* trigonal Fe₂V₂MoO₁₁ in #143: r²SCAN+U net magnetic moment μ 0.00 Bohr magnetons per atom
* monoclinic V₂O₃, bands: r2scan, kelvin: 600: r²SCAN+DMFT on the frontier bands at 600 K, paramagnetic screened local moment along a single axis in paramagnetic frontier-band DMFT 1.9 μB
* monoclinic Li₄SiO₄ in #8: DD-RSH-CAM theoretical E_gap 9.73 eV
* tetragonal Li₃BAs₂Se₈ in #81: DFT (r2SCAN) ε_elec from r2SCAN 7.45
* orthorhombic W₂FeCoSi₂ in #40, no spin: DFT (r2SCAN) bulk modulus B_0 306 GPa
* tetragonal ordered CsCaBr₀.₅Cl₂.₅ in #97: r²SCAN+rVV10 average volume per atom 31.6 Å³ per atom
* cubic KCoCl₃ in #221: r²SCAN+U average volume per atom 23.4 Å³ per atom
* FeAlCl6 in R3: r²SCAN+rVV10 Cl₂ release energy 2.33 eV per molecule, first-step weight loss due to Cl₂ release 12.0 %